First-principles data

In2Al2N3As (Pmm2, No. 25) was studied in mTASK, where its calculated band gap equals 0.00 eV. Within DFT (LDA), Cd5S2Te3 (I-4m2) is found to have a calculated band gap of 0.49 eV.